With PBE, we obtain for orthorhombic PdNiGeSi [Pmn2₁] (+3% biaxial strain in the (001) plane) a density of states within about 0.2 eV of the Fermi level of 0.286 states/eV per atom, an energy relative to the unstrained cell of 15.95 meV/atom and a mean in-plane stress, positive in tension of 5.415 GPa.
With PBEsol, we obtain for Sr2RuTiO6 [P4/mmm] a density of states within about 0.2 eV of the Fermi level of 0.362 states/eV per atom and a spin polarisation near the Fermi level of 20.66 %.
With SCAN, we obtain for TiPd2Zn [P4/mmm] (+3% biaxial strain in the (001) plane) a density of states within about 0.2 eV of the Fermi level of 0.731 states/eV per atom and a mean Fermi velocity of 3.481 10⁵ m/s.
With PBEsol, we obtain for rhombohedral Hf₅C₂N₃ [R3̄m] a density of states within about 0.2 eV of the Fermi level of 0.223 states/eV per atom.
Calculations on tetragonal Pt₅InAl [P4/mmm] with PBE yield a density of states within about 0.2 eV of the Fermi level of 0.650 states/eV per atom, a shear modulus (Hill average) of 55.90 GPa, a Young's modulus (Hill average) of 152.0 GPa, an elastic constant C11 of 240.1 GPa, an elastic constant C12 of 162.8 GPa and an elastic constant C13 of 150.3 GPa.
Calculations on InAlNSb [P3m1] (+1% uniaxial strain along [0001]) with LDA yield a density of states within about 0.2 eV of the Fermi level of 0.240 states/eV per atom, an energy relative to the unstrained cell of 0.942 meV/atom and a uniaxial stress, positive in tension of 1.307 GPa.
With revTPSS, we obtain for tetragonal ordered PdGe₀.₅Si₀.₅ [P4mm] (+1.5% shear strain between [110] and [001]) a density of states within about 0.2 eV of the Fermi level of 0.253 states/eV per atom and a mean Fermi velocity of 7.229 10⁵ m/s.
With PBE, we obtain for Mn2CuSSe2 [P3m1] a density of states within about 0.2 eV of the Fermi level of 0.372 states/eV per atom, a spin polarisation near the Fermi level of 19.58 % and a largest spin moment on one atom of 4.510 μB.
Calculations on beta-LiPb [Pm-3m] with r2SCAN yield a density of states within about 0.2 eV of the Fermi level of 0.327 states/eV per atom, a mean Fermi velocity of 14.81 10⁵ m/s, a shear modulus (Hill average) of 11.81 GPa, a Young's modulus (Hill average) of 31.98 GPa, an elastic constant C11 of 45.51 GPa and an elastic constant C12 of 31.78 GPa.
With r2SCAN, we obtain for B2 LuAu [Pm3̄m] (-3% biaxial strain in the (111) plane) a density of states within about 0.2 eV of the Fermi level of 0.458 states/eV per atom, a mean Fermi velocity of 7.699 10⁵ m/s, an energy relative to the unstrained cell of 21.95 meV/atom and a mean in-plane stress, positive in tension of -5.100 GPa.
Calculations on tetragonal RuNiCuAl [P4mm] (+2% uniaxial strain along [001]) with PBEsol yield a density of states within about 0.2 eV of the Fermi level of 0.973 states/eV per atom, a mean Fermi velocity of 2.633 10⁵ m/s and an energy relative to the unstrained cell of 1.523 meV/atom.
Calculations on hexagonal RuAsBr [P6̄m2] (on the lattice of MoAsBr) with PBE yield a density of states within about 0.2 eV of the Fermi level of 1.213 states/eV per atom and a largest spin moment on one atom of 0.000 μB.